First-principles data

1. amorphous In-Ga-Zn-O (In:Ga:Zn = 3:2:1), H atom (of a hydroxyl; nearest O at 0.979 and 1.97 Å; its O has Ga at 2.07 Å (which has 4 O), In at 2.20 Å (6 O), In at 2.26 Å (7 O)) at interstitial H (charge -1; as a hydroxyl; nearest metals Ga at 2.6 Å, Ga at 2.6 Å, In at 2.6 Å, Ga at 2.6 Å and In at 2.7 Å): LAK on r²SCAN geometries (remark: such values missed their lab check, which had only other elements; a learned potential made the glass; it may ionize in a larger cell; metals trap two of the electrons, and in HSE06 such forms are almost never as stable as charge +1) ²H quadrupole coupling C_Q (eQV_zz/h) 0.253 MHz, asymmetry parameter of the nuclear quadrupole interaction 0.04
2. single Sb adatom at a close-packed step of Al(100): transition-state theory on r²SCAN+rVV10 (remark: this method missed its lab check on barriers) jump rate per path over the step edge to the lower terrace at 25 °C 0.00022 s⁻¹, jump rate per path over the step edge to the lower terrace at 100 °C 0.34 s⁻¹, jump rate per path over the step edge to the lower terrace at 250 °C 1400 s⁻¹, jump rate per path over the step edge to the lower terrace at 400 °C 150000 s⁻¹
3. In-Ga-O in the amorphous phase (In:Ga at. ratio 1:2), O atom (bonded to 1 In and 2 Ga; 3.76 Å from the defect) at an O vacancy holding two H (charge +2; as one H on metal and a hydroxyl; the missing O was bonded to 2 In and 1 Ga; nearest metals Ga at 1.9 Å, In at 2.7 Å, Ga at 3.0 Å, Ga at 3.2 Å and In at 3.4 Å): LAK on r²SCAN geometries (remark: such values missed their lab check; a learned potential made the glass) ¹⁷O quadrupolar coupling constant C_Q 5.37 MHz
4. a shorted capacitor of polar (Pca21) Hf0.5Zr0.5O2 (001) between O-ended RuO2(100) electrodes, 10 cation planes thick, ordered alloy, rutile RuO2 strained to fit the film, abrupt single-domain model, polarization counted from cubic fluorite: r²SCAN+rVV10 (remark: not checked against measurements) zero-field OOP polarization of the mid-film geometry (ref. cubic fluorite) 41.5 μC cm⁻², out-of-plane lattice strain in the center of the film relative to bulk under the same in-plane strain 0.3 %, average out-of-plane polar cation–anion displacement in the bulk 0.29 Å
5. ordered ZnSe₀.₂₅S₀.₇₅ (No. 215), Zn-site Si (SiZn), alloy with an ordered atomic arrangement: DD-RSH-CAM (remark: a charge may not be stable) lowest value of q among the stable charge states -1 e
6. 4H-SiC, complex of C-site N and C-site N (NC–NC), 4H polytype, charge 0, on the C site with 4 Si at 1.89 Å and the C site with 4 Si at 1.88 to 1.90 Å, atom: Si with 2 C at 1.84 Å, 1 N at 1.86 Å and 3 Si at 2.40 to 2.58 Å, 1.9 Å from the defect: PBEsol ΔSCF on r²SCAN geometries (remark: such values missed their lab check; the frozen core may make Si's shifts 10 to 20% too large) Si 2p core-level shift relative to the same site in the perfect crystal -0.27 eV, Si 2p XPS chemical shift vs. the mean of all silicon sites in the defect-free crystal -0.29 eV
7. hydrogen-passivated Si₀.₅Ge₀.₅(100)-2×1 surface (one H on each dimer atom), C atom (in C2H2; bonded to H and C, and to Si of the surface) of reacted C2H2 (inserted into a surface Ge-Si bond), surface concentration Γ = 0.82 nm⁻²: r²SCAN ΔSCF on r²SCAN+rVV10 geometries (remark: one random arrangement of the alloy; other products may be lower; less sure, as electrons probably drifted into a level that the hole pulls down) C 1s binding energy (referenced to the vacuum level of the adsorbate-free surface, calibrated to one measured line) 288.39 eV
8. OH-terminated m-HfO₂(1̄11) (terminal OH: 2.3 nm⁻², bridging OH: 2.3 nm⁻²), C atom (bonded to 3 H and Zn, and to Hf of the surface) of intact adsorbed ZnMe2, surface concentration Γ = 0.76 nm⁻²: r²SCAN ΔSCF on r²SCAN+rVV10 geometries (remark: its lab check passed, but had no case like this) C 1s binding energy (referenced to the vacuum level of the adsorbate-free surface, calibrated to one measured line) 288.71 eV